Computed values

r2SCAN run on Ge in the Mo Σ17 (530)[001] symmetric tilt GB (bcc), 1 solute atom per 0.87 nm² (remark: only its sign was checked against measurements) finished: Rice-Wang change in the work of separation per solute atom (negative if embrittling) (solute at its most stable site on either fracture surface) = -1.69 eV, change in the work of separation per area (solute at its most stable site on either fracture surface) = -0.31 J/m²
RPBE run on Ag at the Σ13 (510)[001] symmetric tilt grain boundary in fcc Cu, 1 solute atom per 0.98 nm² (remark: only its sign in r2SCAN was checked against measurements) finished: Rice-Wang change in the work of separation per solute atom (negative if embrittling) (solute left where the cleavage finds it) = 0.12 eV